Simulation summary

Calculations on a free-standing (100) film of 8 cation layers cut from polar orthorhombic (Pca21) ZrO2 (polar axis c, in-plane lattice relaxed, with areas as cut, bare) with LDA on r2SCAN+rVV10 geometries (remark: not checked against measurements) yield a parent-crystal ΔE vs. bulk monoclinic (P21/c) of 40.1 meV per cation.
Calculations on a free-standing (110) film of 6 cation layers cut from tetragonal (P42/nmc) HfO2 (indexed on a 3.6 × 3.6 × 5.2 Å cell, with 2 HF taken up on each face per 26 Å² cell) with r2SCAN on r2SCAN+rVV10 geometries (remark: not checked against measurements) yield a parent-crystal ΔE vs. bulk monoclinic (P21/c) of 147.5 meV per cation.